DFT results

When vanadium replacing Sn in BaLa₂SnO₆ in P2₁/c (substituted fraction x = 1/4) is calculated with GGA-PBEsol, the substitution energy is -1.59 eV.
We ran r²SCAN+rVV10 on Pb substituting for In in AuAg3In in R3m (1 in 7) and found that its substitution energy is 0.52 eV.
We ran r²SCAN+SOC on As replacing Si (As_Si) (next to 2 C) in Si₄C in I4₁/amd (substituted fraction x = 1/40) (remark: doubtful: it includes the strain energy of another functional's geometry) and found that its substitution energy is 0.83 eV.
When Br replacing S (Br_S) (site 4 of 4) in Pb₆S₄SeTe in Cm (substituted fraction x = 1/12) is calculated with r²SCAN+rVV10, the substitution energy is -0.01 eV.
When Ag substituting for Cu in La5CuBi3 in P63/mcm (1 in 4) is calculated with HSE, the substitution energy is -0.19 eV.
When Sb replacing Te (Sb_Te) (site 1 of 3) in W₃MoS₅Te₃ in P3m1 (substituted fraction x = 1/9) is calculated with r²SCAN+rVV10, the substitution energy is 0.80 eV.
When Cu replacing Zn (Cu_Zn) in wurtzite-kesterite Ag₂ZnSiS₄ (substituted fraction x = 1/4) is calculated with r²SCAN+D3(BJ) (remark: doubtful: it includes the strain energy of another functional's geometry), the substitution energy is 1.70 eV.
We ran PET-MAD-S 1.6 (machine-learned potential) on Cd replacing Ca (Cd_Ca) in Ca₃TlN in Pm3̄m (substituted fraction x = 1/24) and found that its substitution energy is 1.22 eV.
We ran HSE on Mo replacing Si (Mo_Si) in hexagonal WSi₂ in P6₂22 (substituted fraction x = 1/18) (remark: doubtful: it includes the strain energy of another functional's geometry) and found that its substitution energy is 2.88 eV.
When Si replacing Nb (Si_Nb) in NbS in P3m1 (substituted fraction x = 1/18) is calculated with MACE-MPA-0 (machine-learned potential), the substitution energy is 2.48 eV.
When Rh replacing Si (Rh_Si) in Pt₂Si in I4/mmm (substituted fraction x = 1/8) is calculated with GGA-PBEsol (remark: doubtful), the substitution energy is 4.07 eV.
We ran DFT-LDA on Cl replacing Se (Cl_Se) in Cu₂HgSiSe₂Te₂ in C2 (substituted fraction x = 1/8) (remark: doubtful: it includes the strain energy of another functional's geometry) and found that its substitution energy is 0.45 eV.
We ran GGA-PBEsol on Zr replacing Ti (Zr_Ti) in TiMoGe₄ in C2/m (substituted fraction x = 1/6) and found that its substitution energy is -0.02 eV.
We ran DFT-LDA on As replacing Sn (As_Sn) in ilmenite ZnSnO₃ (substituted fraction x = 1/8) (remark: doubtful: it includes the strain energy of another functional's geometry) and found that its substitution energy is 2.27 eV.
We ran r²SCAN+rVV10 on Co replacing Ni (Co_Ni) (next to 11 Ni and 1 P) in Ni₈P in I4/mmm (substituted fraction x = 1/24) (remark: doubtful: it includes the strain energy of another functional's geometry) and found that its substitution energy is 0.12 eV.
When Bi replacing Hf (Bi_Hf) in TlCuHfS₃ in Cmcm (substituted fraction x = 1/6) is calculated with HSE (remark: doubtful: it includes the strain energy of another functional's geometry), the substitution energy is 5.50 eV.